Calculated properties

DFT-PBE run on CoMnCa2O6 (space group P4/mmm, #123) (remark: doubtful: it includes the strain energy of another functional's geometry) finished: formation energy = -2.04 eV per atom
DFT-PBE run on PtSnSe4, 2D sheet, constrained to the SnPtS4 lattice finished: conduction band minimum below the vacuum level = 4.59 eV